DFT-r2SCAN run on Gd2HfO5 [C2/c], at 300 K finished: cutoff frequency for 50% of the phonon heat transport in 100 nm grains = 74 1/cm, cutoff frequency for 90% of the phonon heat transport in 100 nm grains = 278 1/cm